First-principles data

[r2SCAN with spin-orbit coupling] BeCd3Te4 [P-43m, no. 215]: spin-orbit split-off energy ΔSO (r2SCAN) = 0.835 eV, VBM spin splitting (r2SCAN) = 0.000 meV, conduction-band-edge spin splitting calculated with r²SCAN = 0.000 meV, r²SCAN linear spin-splitting constant α_CBM = 0.00 eV Å, relative weight of the Rashba component in the r2SCAN conduction-band-edge spin texture = 0.00 %
[r2SCAN with spin-orbit coupling] GeIn2Se [I-42d, no. 122]: spin-orbit split-off energy ΔSO (r2SCAN) = 0.242 eV, VBM spin splitting (r2SCAN) = 4 meV, conduction-band-edge spin splitting calculated with r²SCAN = 0.000 meV, r²SCAN linear spin-splitting constant α_CBM = 0.81 eV Å, relative weight of the Rashba component in the r2SCAN conduction-band-edge spin texture = 0.00 %
[r2SCAN with spin-orbit coupling] CuGaSeTe [I212121, no. 24]: spin-orbit split-off energy ΔSO (r2SCAN) = 0.363 eV, VBM spin splitting (r2SCAN) = 0.000 meV, r2SCAN k-linear spin-splitting coefficient at the VBM = 0.15 eV Å, Rashba-like share of the spin pattern at the top of the valence band (r2SCAN meta-GGA) = 0.00 %, fraction of the valence-band-edge spin texture along a single axis (r2SCAN) = 87 %
[r2SCAN with spin-orbit coupling] HgMg3Te4 [P-43m, no. 215]: spin-orbit split-off energy ΔSO (r2SCAN) = 0.797 eV, VBM spin splitting (r2SCAN) = 0.000 meV, conduction-band-edge spin splitting calculated with r²SCAN = 0.000 meV, r²SCAN linear spin-splitting constant α_CBM = 0.00 eV Å, relative weight of the Rashba component in the r2SCAN conduction-band-edge spin texture = 0.00 %
[r2SCAN with spin-orbit coupling] Be2SeTe [I-42d, no. 122]: spin-orbit split-off energy ΔSO (r2SCAN) = 0.698 eV, VBM spin splitting (r2SCAN) = 0.000 meV, r2SCAN k-linear spin-splitting coefficient at the VBM = 0.06 eV Å, Rashba-like share of the spin pattern at the top of the valence band (r2SCAN meta-GGA) = 0.00 %, fraction of the valence-band-edge spin texture along a single axis (r2SCAN) = 50 %